DFT results

r²SCAN ΔSCF on r²SCAN+rVV10 geometries gives a surface Au atom (bonded to 9 Au, and to Cl of the adsorbate; level with the adsorbate-free surface's top heavy atom; one of 3 alike) beside the adsorbed product of the step SiH2Cl2 → SiH2Cl* + Cl* on bare Au(111) slab (coverage 0.86 per nm²) (remark: its lab check passed, but had no case like this; the real surface's full reconstruction is left out; the product may have lower forms) an Au 4f7/2 core-level binding energy (CLBE, Fermi-level reference, aligned to one measured peak) of 83.53 eV, a ΔBE(Au 4f7/2) vs. the substrate peak of -0.41 eV, an initial-state Au 4f7/2 chemical shift referenced to the substrate signal of -0.40 eV and an Au 4f7/2 core-level shift from the substrate line (final-state part only) of -0.01 eV.